## AlSb/InSb₀.₆₈₇₅P₀.₃₁₂₅ heterostructure, coherently strained to (001)-oriented InAs₀.₅₆₂₅Sb₀.₄₃₇₅
HSE06+SOC results
barrier height for holes going from AlSb to InSb0.6875P0.3125: -0.250 eV
computed energy gap of AlSb: 1.32 eV

## SrHfO₃/LaScO₃ heterostructure, coherently strained to (001)-oriented SrHfO₃
a dielectric-dependent hybrid+SOC results
barrier height for holes going from SrHfO₃ to LaScO₃: -0.478 eV
computed energy gap of SrHfO₃: 6.44 eV
computed energy gap of LaScO₃: 6.13 eV

## Al₀.₈₁₂₅In₀.₁₈₇₅N/GaN heterostructure, coherently strained to (0001)-oriented AlN
HSE06+SOC results
remark: this method failed a lab check: barrier for holes
barrier height for holes going from Al0.8125In0.1875N to GaN: -0.0981 eV

## Ga₀.₇₅Al₀.₂₅N/Al₀.₉₃₇₅In₀.₀₆₂₅N heterostructure, coherently strained to (0001)-oriented GaN
HSE06+SOC results
remark: this method failed a lab check: barrier for holes
barrier height for holes going from Ga0.75Al0.25N to Al0.9375In0.0625N: 0.340 eV

## BaSn0.5Zr0.5O3/LaScO3 heterostructure, coherently strained to (001)-oriented BaSn0.5Zr0.5O3
a dielectric-dependent hybrid+SOC results
barrier height for holes going from BaSn0.5Zr0.5O3 to LaScO3: -0.459 eV
computed energy gap of BaSn0.5Zr0.5O3: 6.44 eV
computed energy gap of LaScO₃: 5.96 eV

## In0.0625Al0.9375N/Al0.625Ga0.375N on Al0.625Ga0.375N(10−10)
HSE06+SOC results
remark: this method failed a lab check: barrier for holes
barrier height for holes going from In₀.₀₆₂₅Al₀.₉₃₇₅N to Al₀.₆₂₅Ga₀.₃₇₅N: -0.131 eV

## GaN/Ga₀.₈₁₂₅Al₀.₁₈₇₅N heterostructure, coherently strained to (10−10)-oriented GaN
HSE06+SOC results
remark: this method failed a lab check: barrier for holes
barrier height for holes going from GaN to Ga0.8125Al0.1875N: 0.0979 eV

## β-Al₁.₂₅In₀.₂₅Ga₀.₅O₃/β-AlGaO₃ heterostructure, coherently strained to (001)-oriented β-Ga₂O₃
a dielectric-dependent hybrid+SOC results
remark: this method failed a lab check: barrier for holes
barrier height for holes going from β-Al₁.₂₅In₀.₂₅Ga₀.₅O₃ to β-AlGaO₃: -0.105 eV

## Zn₀.₈₇₅Mg₀.₁₂₅O/Mg₀.₁₂₅Cd₀.₁₂₅Zn₀.₇₅O heterostructure, coherently strained to (0001)-oriented GaN
HSE06+SOC results
remark: this method failed a lab check: barrier for holes
barrier height for holes going from Zn0.875Mg0.125O to Mg0.125Cd0.125Zn0.75O: -0.00538 eV

## AgTaO₃/PbTiO₃ heterostructure, coherently strained to (001)-oriented CaTiO₃
a dielectric-dependent hybrid+SOC results
barrier height for holes going from AgTaO₃ to PbTiO₃: -0.571 eV
computed energy gap of AgTaO₃: 2.93 eV
computed energy gap of PbTiO₃: 2.16 eV

## Ge/AlAs0.625P0.375 on Ge(110)
HSE06+SOC results
barrier height for holes going from Ge to AlAs₀.₆₂₅P₀.₃₇₅: 1.38 eV
computed energy gap of Ge: 0.716 eV
computed energy gap of AlAs₀.₆₂₅P₀.₃₇₅: 1.99 eV

## β-Al₀.₂₅In₀.₂₅Ga₁.₅O₃/β-Al₁.₅In₀.₂₅Ga₀.₂₅O₃ heterostructure, coherently strained to (−201)-oriented β-Ga₂O₃
a dielectric-dependent hybrid+SOC results
remark: this method failed a lab check: barrier for holes
barrier height for holes going from β-Al₀.₂₅In₀.₂₅Ga₁.₅O₃ to β-Al₁.₅In₀.₂₅Ga₀.₂₅O₃: 0.313 eV

## GaSb₀.₈₇₅P₀.₁₂₅/Mg₀.₃₇₅Cd₀.₆₂₅Se heterostructure, coherently strained to (110)-oriented GaSb
HSE06+SOC results
barrier height for holes going from GaSb0.875P0.125 to Mg0.375Cd0.625Se: 1.79 eV
computed energy gap of GaSb0.875P0.125: 0.420 eV
computed energy gap of Mg0.375Cd0.625Se: 2.01 eV

## LaScO₃/Pb₀.₅Ba₀.₅HfO₃ heterostructure, coherently strained to (001)-oriented LaScO₃
a dielectric-dependent hybrid+SOC results
barrier height for holes going from LaScO3 to Pb0.5Ba0.5HfO3: -0.492 eV
computed energy gap of LaScO₃: 6.17 eV
computed energy gap of Pb0.5Ba0.5HfO3: 4.00 eV

## β-Al1.25In0.5Ga0.25O3/β-Ga2O3 on β-Ga2O3(010)
a dielectric-dependent hybrid+SOC results
remark: this method failed a lab check: barrier for holes
barrier height for holes going from β-Al₁.₂₅In₀.₅Ga₀.₂₅O₃ to β-Ga₂O₃: -0.121 eV

## GaN/Ga0.4375Al0.5625N heterostructure, coherently strained to (0001)-oriented Ga0.4375Al0.5625N
HSE06+SOC results
remark: this method failed a lab check: barrier for holes
barrier height for holes going from GaN to Ga0.4375Al0.5625N: 0.495 eV